Computed values

At the r2SCAN meta-GGA level, the (10-10) surface of Sr3CrSe5 (space group P63/mcm) shows an electron work function of 2.41 eV.
According to r²SCAN+rVV10, the (310) face of Y5Sb4S (space group No. 87) has an electron work function of 3.64 eV.
According to r2SCAN meta-GGA, the (101) face of Sc4GaTe (space group No. 62) has an electron work function of 3.07 eV.
According to r2SCAN meta-GGA, the (20-3) face of Ho5S7 (space group No. 12) has an electron work function of 3.85 eV.
According to r²SCAN+rVV10, the (110) surface of YWN2 (space group Pnma) has an electron work function of 3.51 eV.
According to r²SCAN+rVV10, the (310) face of Ag5Te4 (space group No. 87) has an electron work function of 4.99 eV.
At the r2SCAN meta-GGA level, the (014) face of DyTaN2 (space group No. 62) shows an electron work function of 3.50 eV.
At the r2SCAN meta-GGA level, the (100) face of Nd3Rh3Si (space group No. 12) shows an electron work function of 2.79 eV.
According to r2SCAN meta-GGA, the (100) face of NdFeGe2 (space group No. 11) has an electron work function of 3.29 eV.
According to r2SCAN meta-GGA, the (110) face of L12 MgAg3 has an electron work function of 4.08 eV.
At the r2SCAN meta-GGA level, the (041) surface of BaNiIn2 (space group Cmcm) (no spin) shows an electron work function of 3.05 eV.
At the r2SCAN meta-GGA level, the (20-21) face of AcIr3Zn2 (space group No. 191) shows an electron work function of 3.95 eV.